Calculated properties

DD-PBE0 on HSE06 geometries gives a N–N defect pair (N_i–N_i) in alpha-gallium nitride (charge +1, spin 1/2, about C1 symmetry, nucleus: Ga with 4 N at 1.85 to 2.01 Å and 2 Ga at 2.72 to 2.73 Å, 1.85 Å from the atom with the most spin) (remark: the isotropic part lacks core polarization) an isotropic ⁶⁹Ga hyperfine coupling a of 50.9 MHz and an axial ⁶⁹Ga hyperfine coupling b (A∥ = a + 2b) of 3.78 MHz.
DD-PBE0 on HSE06 geometries predicts that a N interstitial (N_i) in IGZO [P2/m] (Ga and Zn ordered in rows, charge +1, spin 1, about Cs symmetry, nucleus: Ga with 5 O at 1.87 to 2.11 Å, 2.59 Å from the atom with the most spin) (remark: this charge is never the stable one; the isotropic part lacks core polarization) has an isotropic ⁶⁹Ga hyperfine coupling a of 17.0 MHz and an axial ⁶⁹Ga hyperfine coupling b (A∥ = a + 2b) of 2.15 MHz.
DD-PBE0 on HSE06 geometries gives Cr at the Ga position (Cr_Ga) in beta-gallium oxide [C2/m] (charge 0, spin 3/2, on the Ga site with 6 O at a mean 2.00 Å, about Cs symmetry, nucleus: Ga with 6 O at 1.94 to 2.09 Å, 3.04 Å from the atom with the most spin, mean of 2 alike) (remark: the isotropic part lacks core polarization) an isotropic ⁶⁹Ga hyperfine coupling a of 22.2 MHz and an axial ⁶⁹Ga hyperfine coupling b (A∥ = a + 2b) of 0.93 MHz.
PBEsol on HSE06 geometries predicts that a N–vacancy defect pair (N_As–V_As) in zinc-blende gallium arsenide [F-43m] (charge 0, spin 1/2, about C1 symmetry, nucleus: Ga with 1 N at 2.04 Å and 3 As at 2.49 to 2.50 Å, 3.41 Å from the atom with the most spin) (remark: this charge is never the stable one; the isotropic part lacks core polarization) has an isotropic ⁶⁹Ga hyperfine coupling a of 105 MHz and an axial ⁶⁹Ga hyperfine coupling b (A∥ = a + 2b) of 4.28 MHz.
DD-PBE0 on HSE06 geometries predicts that the P self-interstitial (P_i) in zinc-blende gallium phosphide [F-43m] (charge 0, spin 1/2, about Cs symmetry, nucleus: Ga with 4 P at 2.33 to 2.41 Å, 2.78 Å from the atom with the most spin, mean of 2 alike) (remark: the isotropic part lacks core polarization) has an isotropic ⁶⁹Ga hyperfine coupling a of 22.1 MHz and an axial ⁶⁹Ga hyperfine coupling b (A∥ = a + 2b) of -2.32 MHz.